Task: estimate the transition-state theory on rev-vdW-DF2//r²SCAN+rVV10 (no better than guessing on published processes) result for the initial uptake of MoCl5 after the inhibitor aniline (100 Pa; a full layer wherever it stays) on bare Mo(110) versus methylated amorphous SiO2 (a model of SiOCH), with 2.8 Si-CH3 and 1.4 OH per nm² (precursor at 10 Pa) (remark: this method missed its lab check on sticking probabilities; first steps on ideal surfaces, not a film's selectivity; one patch of a glass that a learned potential made; the slab may have a lower form; this approach missed its lab check on selectivity; uptake on SiOCH is rough).
Answer: orders of magnitude by which uptake on Mo(110) is faster than on SiOCH at 400 °C 1.0 and orders of magnitude by which uptake on Mo(110) is faster than on SiOCH at 550 °C 0.8